| crystal | symmetry | system | functional | remark | result |
|---|---|---|---|---|---|
| BaRh3Sn2 | P6/mmm, #191 | under biaxial strain of -2% in the (11-20) plane | hybrid DFT (HSE06) | - | mean in-plane stress (negative in compression) -5.377 GPa |
| CoZr4N5 | I4/m, #87 | collinear AFM, moments changing sign from one (001) plane to the next | r2SCAN+rVV10 | doubtful: it includes the strain energy of another functional's geometry | energy relative to the ferromagnetically initialized state 33.92 meV per Co atom |
| VTa2TiN4 | P3m1, #156 | - | RPA@r2SCAN | - | E_f -1.2 eV per atom |
| BaSrGa2 | C2 | - | PET-MAD-S 1.6 (machine-learned potential) | - | cell volume per atom 36 A^3/atom |
| Cd4ZnSeTe4 | Cm, #8 | - | DFT-PBEsol | - | length of lattice vector a 14.80 Å; unit cell dimension b 4.468 Å; unit-cell parameter c 10.93 Å; density 5.821 g/cm3; average nearest-neighbor distance 2.670 Å; conventional-cell β 119.3 ° |
| Ca2Ta2O7 | C2/m | - | M05-2X | - | computed minimum direct band gap 9.563 eV |
| Ge2SiC | R3m | - | DFT (r2SCAN) | - | E_f 0.4 eV per atom |
| TaCu | R-3m, #166 | - | hybrid DFT (HSE06) | - | average DOS within approximately ±0.2 eV of the Fermi level 0.558 states/eV per atom; ⟨v_F⟩ 6.886 10⁵ m/s |